Q: What does harmonic transition-state theory on rev-vdW-DF2 give for the decomposition Mo((CH3)3CN)2(N(CH3)2)2(a) → Mo((CH3)3CN)2(CH3NCH2)(N(CH3)2)(a) + H(a) on pre-covered Mo(110), 5.7 CH3 nm⁻² (surface cell area 1.75 nm²) (remark: this method missed its lab check on clean surfaces' barriers; getting through the layer probably has a higher barrier; may be too fast, as any rise to the separated fragments isn't counted)?
A: The log10 of the forward rate constant in s⁻¹ at 200 °C is -2.8, the log10 of the forward rate constant in s⁻¹ at 300 °C is -1.3, the log10 of the forward rate constant in s⁻¹ at 400 °C is -0.3 and the log10 of the unblocked reaction probability per gas-surface encounter at 300 °C (no blocking by the layer) is -13.5.

Task: estimate the RPBE ΔSCF on r²SCAN+rVV10 geometries result for an N atom (bonded to N and C, and to 2 Co of the surface) of intact adsorbed benzotriazole on bare Co(0001) surface (1.19 nm⁻² coverage) (remark: not checked against measurements).
Answer: core-level N 1s binding-energy shift (relative to N bonded to N and C in gaseous benzotriazole, after adding the adsorbate-free surface's work function) -0.76 eV

Task: estimate the rev-vdW-DF2 on r²SCAN+rVV10 geometries result for the reaction Si-O + H2 → Si-H + H-O of one molecule with one Si-O bond in amorphous Al2SiO5 network (one reaction site chosen for a low transition state: 1.57 Å bond, attacked Si 4-fold coordinated by O, leaving O linked to 1 Si and 1 Al at 121° from the bond) (remark: the same calculation in r2SCAN+rVV10 missed its lab check on reaction energies; a learned potential made the glass; the search is unsure in glasses with a metal; the attacked bond doesn't fully break).
Answer: energy of the product minus that of the free molecule plus the empty glass 0.85 eV

Task: estimate the ωB97X-D3(BJ) result for the transition state of the gas-phase ligand exchange Mo(CH2CHCH2)Cp(CO)2 + SiH3N(CH3)2 → Mo(N(CH3)2)Cp(CO)2 + SiH3CH2CHCH2 (singlet-state reaction).
Answer: r_Mo–C (breaking bond) 2.58 Å, Mayer bond order (MBO) of the Mo–C bond being broken 0.86, r_Si–N (breaking bond) 1.98 Å, Mayer bond order (MBO) of the Si–N bond being broken 0.58, forming Mo–N bond length 2.28 Å and Mayer bond order of the forming Mo-N bond 0.48

Q: What does DD-PBE0 on r²SCAN geometries give for one excess Ag atom in amorphous Si-rich silicon nitride (SiN) hydrogenated to 13 at.% H (net charge +1, mean of the cells) (remark: not checked against measurements; the glass is a bond-switching model; a lower path may be missing)?
A: The migration barrier over 10 Å from the lowest-energy site is 1.95 eV.

Q: What does DD-r²SCAN give for the N-vacancy pair (NC–VSi) in β-carborundum (most favourable atomic arrangement for each defect charge) (remark: the spin is unsure; not checked against measurements)?
A: The lowest of the three principal elastic dipole components, charge +1, Fermi level pinned to the VBM (positive = lattice dilation) is -3.4 eV, the P2 (principal elastic dipole components ordered P1 ≤ P2 ≤ P3, positive = expansive), q = +1, EF = E_VBM is -2.1 eV and the largest principal value of the elastic dipole tensor in charge state +1 with the Fermi level at the VBM (positive for lattice expansion) is 8.1 eV.

Q: What does r²SCAN molecular dynamics give for the recoil ejection of Hf from the surface of hydroxylated monoclinic HfO2(001), with 7.6 bridging OH per nm², then modified (OH replaced by F: 5.7 per nm²) (outward normal recoil of Hf (4 Hf-O, 2 Hf-F surface bonds, depth 1.16 Å below the top atom), cell area 1.06 nm², 0 K) (remark: not checked against measurements; may be off, as the trajectory didn't conserve energy well; it passes close to another atom)?
A: The threshold recoil energy at which the Hf leaves as HfF2O is 20.9 eV.

Q: What does optB88-vdW//rev-vdW-DF2 give for CH2CCHCCH* → CH2CCHC* + CH* on the Sc/Si-terminated ScSi(010) surface (lattice parameters c < a < b) (remark: not checked against measurements)?
A: The reaction energy with each species adsorbed separately is 0.40 eV.